When NaBO2 (P21/c) is calculated with r2SCAN meta-GGA, the formation energy is -2.39 eV per atom. In experiments on NaBO2 (R-3c), the formation enthalpy is -977 kJ/mol (298 K). When Tl2P2S6 (Immm) is calculated with r2SCANh, the formation energy is -0.43 eV per atom. We ran r2SCAN meta-GGA on the lithium hafnium nitride Li<sub>2</sub>HfN<sub>2</sub> (P4<sub>2</sub>/nmc, no. 137) and found that its formation energy is -1.23 eV per atom. When Ga<sub>4</sub>PbBi<sub>5</sub> intermetallic (R3m, no. 160) is calculated with r2SCAN meta-GGA, the formation energy is 0.01 eV per atom. We ran r2SCAN+rVV10 on the yttrium aluminum chloride YAlCl<sub>6</sub> (P312, no. 149) and found that its formation energy is -2.24 eV per atom. When Lu1 O6 Pb2 Sb1 (R3, no. 146) is calculated with r2SCAN meta-GGA, the formation energy is -2.06 eV per atom. When the nickel iron fluoride NiFeF<sub>6</sub> (R32, no. 155) is calculated with r2SCAN+U, the formation energy is -2.22 eV per atom. We ran r2SCAN meta-GGA on TiNbGaC (R-3m) and found that its formation energy is -0.69 eV per atom. When Rb1 Sb1 Te2 (R-3m, no. 166) is calculated with r2SCAN meta-GGA, the formation energy is -0.61 eV per atom. We ran r2SCAN meta-GGA on Gd<sub>3</sub>AgGa<sub>5</sub> intermetallic (P-62m, no. 189) and found that its formation energy is -0.64 eV per atom. We ran HSEsol on rubidium germanium chloride (Ama2, no. 40) and found that its formation energy is -1.40 eV per atom. When the sodium palladium germanide NaPdGe (I-42m, no. 121) is calculated with r2SCAN meta-GGA, the formation energy is -0.35 eV per atom. When gallium(II) selenide (C2/m, no. 12) is calculated with HSE06+D3, the formation energy is -0.65 eV per atom. In experiments on GaSe (phase not stated), the formation enthalpy is -145 kJ/mol (single crystal, 298.15 K, combustion and synthesis calorimetry). We ran r2SCAN meta-GGA on the nickel aluminum silicide Ni<sub>5</sub>Al<sub>2</sub>Si (I4/mmm, no. 139) and found that its formation energy is -0.49 eV per atom. We ran rev-vdW-DF2 on GeNCl (P3m1) and found that its formation energy is -0.31 eV per atom. When koutekite (Cu<sub>5</sub>As<sub>2</sub>) is calculated with r2SCAN meta-GGA, the formation energy is 0.05 eV per atom.